{"compound": "CaPb3", "space_group": "Pm-3m", "system": "neutral Ca-on-Pb antisite, 32-atom cell", "method": "SCAN+rVV10", "remark": "doubtful", "density of states within about 0.4 eV of the Fermi level [states/eV per atom]": 0.507}
{"compound": "Ru2Mg2P", "space_group": "C2/m", "system": "neutral hydrogen interstitial (H_i), 30-atom cell", "method": "SG4", "density of states within about 0.4 eV of the Fermi level [states/eV per atom]": 0.376}
{"compound": "Ga2PdCo2IrMn2", "space_group": "P-4m2", "method": "GGA-PBEsol", "density of states within about 0.4 eV of the Fermi level [states/eV per atom]": 0.470, "spin polarisation near the Fermi level [%]": 40.42, "largest spin moment on one atom [μB]": 3.168}
{"compound": "Ga3Co4Ru", "space_group": "P4/mmm", "method": "BEEF-vdW", "density of states within about 0.4 eV of the Fermi level [states/eV per atom]": 0.845, "spin polarisation near the Fermi level [%]": 0.67, "largest spin moment on one atom [μB]": 0.609}
{"compound": "Ga2Sc5Te", "space_group": "Fmmm", "system": "neutral gallium monovacancy (V_Ga), 32-atom cell", "method": "DFT-LDA", "density of states within about 0.4 eV of the Fermi level [states/eV per atom]": 1.221}
{"compound": "Ba2Zn3In4Sn", "space_group": "P-4m2", "system": "neutral Zn-on-In antisite (site 2 of 3), 30-atom cell", "method": "optB88-vdW", "density of states within about 0.4 eV of the Fermi level [states/eV per atom]": 0.392}
{"compound": "AuNi4La2Sb3", "space_group": "P-4m2", "method": "SOGGA", "density of states within about 0.4 eV of the Fermi level [states/eV per atom]": 0.583}
{"compound": "Al3Ti2", "space_group": "P4/m", "method": "r2SCAN+rVV10", "density of states within about 0.4 eV of the Fermi level [states/eV per atom]": 0.559}